DFT results

BeCd$_4$Te$_5$ (#82); r2SCAN+rVV10; computed band gap E$_g$: 1.58 eV
Zn23Be2S24 (P1); HSE06; computed band gap E$_g$: 3.06 eV
W$_3$SeF$_{16}$ (#1); r2SCAN; enthalpy of formation: -2.72 eV/atom
Y$_4$O$_5$Se (#164); r2SCAN; enthalpy of formation: -3.61 eV/atom
Sr8Bi3SbTe2 (Pm); HSE06; computed band gap E$_g$: 0.72 eV
ZrTe3 (P21/m); r2SCAN+D4; G-modulus: 17 GPa; Young's modulus: 43 GPa
AlCoO$_3$ (#33); r2SCAN; electronic part of the relative permittivity at the r²SCAN level: 6.97
merenskyite (PdTe$_2$), (0001)-oriented surface; r2SCAN+D4; vacuum work function: 4.84 eV